Computed values

Calculations on an O atom (bonded to 1 In and 3 Zn; 3.99 Å from the defect) at interstitial H (charge +1; as a hydroxyl; nearest metals Zn at 2.3 Å, Ga at 2.4 Å, Zn at 2.4 Å, In at 2.6 Å and Zn at 2.7 Å) in non-crystalline InGaZnO4 formed by cooling at 3 kelvin per picosecond with r²SCAN (remark: such values missed their lab check; a learned potential made the glass; the sign means little, as η is near 1) yield a quadrupole coupling C_Q of ¹⁷O of 2.39 MHz and a field-gradient asymmetry η of 0.97.